formula & symmetry & case & functional & γ$_{surf}$ [J m-2] \\
\hline
Pd3S8 & R-3 & (3-1-21) surface & r2SCAN & 0.44 \\